Compound; Case; Method; Effective coordination number of Hf; Mean bond length at Hf sites [angstrom]; Effective coordination number of O; Mean bond length at O sites [angstrom]
antipolar orthorhombic (Pbca) HfO2; clamped to the polar phase's (111) plane at 0% biaxial strain, in its own lowest orientation; r2SCAN+rVV10; 6.9; 2.136; 3.5; 2.134